Simulation summary

Calculations on ZnO [F-43m] (+1.5% biaxial strain in the (111) plane) with GW (G0W0@PBE) yield a theoretical energy gap of 1.6 eV. When unstrained ZnO (zinc blende, F-43m) is measured, the band gap is 3.27 eV.

Calculations on a 2D sheet of carbon (C) (biaxially strained in plane by +0.5%) with DFT-HSE06 yield a theoretical energy gap of 0.0 eV.

With DFT-PBEsol, we obtain for Ca₅CdO₆ [Cm] (uniaxial strain ∥ [100]: +1.5%) a theoretical energy gap of 2.4 eV.

With DFT-HSE06, we obtain for LiPbLaHf3O9 [P3m1] a theoretical energy gap of 5.3 eV.

Calculations on Li6O2ClBr [P4/mmm] with HSE06@PBE yield a theoretical energy gap of 6.2 eV.

Calculations on InSc3O6 [Cm] with DFT-PBEsol yield a theoretical energy gap of 3.5 eV.

With DFT-HSE06, we obtain for rhombohedral aluminum carbide (biaxially strained by +4.5% in the (0001) plane, cell otherwise fixed) a theoretical energy gap of 2.0 eV. Measurements on unstrained Al4C3 (R-3m) find a band gap of 3.0 eV (approximate value).

With PBE0@PBE, we obtain for LaYAl₂O₆ [P4/mmm] (uniaxial strain ∥ [001]: +1.6%) a theoretical energy gap of 5.4 eV.

With DFT-HSE06, we obtain for HfVO₄ [P2₁] (ferromagnetic order) (remark: doubtful: the step to a band edge, which was taken from another method's bands, may not hold here) a theoretical energy gap of 1.7 eV.

Calculations on HgZnSeTe [R3m] with DFT-HSE06 yield a theoretical energy gap of 0.5 eV.

With DFT-HSE06, we obtain for lanthanum gallate (LaGaO₃) [Imma] (uniaxial strain ∥ [001]: -1.5%) a theoretical energy gap of 4.9 eV. Experiment gives unstrained LaGaO3 (orthorhombic perovskite, Pnma) a band gap of 4.4 eV.

Calculations on Ga₂PAs [P3m1] with HSE06+D3(BJ) yield a theoretical energy gap of 1.7 eV. Experimentally, GaP0.5As0.5 (alloy, F-43m) has a band gap of 2.05 eV.

With RPBE, we obtain for Pb₃Si [P4̄m2] (fixed Sn₃Si cell) a theoretical energy gap of 0.0 eV.

Calculations on Na₂SnPbI₆ [P4/mmm] with DFT-PBE yield a theoretical energy gap of 0.6 eV.

With rSCAN, we obtain for Sr₂TiSnO₆ [I4/m] a theoretical energy gap of 3.5 eV.

Calculations on KSbV₂O₈ [R3̄] (fixed KSbP₂O₈ cell) with WC yield a theoretical energy gap of 2.6 eV.